Computed values

## (10-10)-oriented Ta3V3Rh2 surface (space group R32, #155), 8.0 Å film
r²SCAN+SOC results
workfunction: 4.1 eV

## Ta2NbRu2Cu, (110) surface slab, about 8 Å thick, with Ir for the outermost Ru
DFT-LDA results
workfunction: 4.2 eV

## (10-11)-oriented Ta2Nb5 surface (space group R-3m, #166), 7.9 Å film
HSE12s results
workfunction: 3.8 eV

## (100)-oriented CrIr surface (space group Pmma, #51), 12.5 Å film
vdW-DF-cx results
workfunction: 4.8 eV